DFT results

Within HSEsol, Rb<sub>2</sub>Al<sub>2</sub>Se<sub>3</sub>S in C2 is found to have a magnetic moment of 0.0 μB/atom.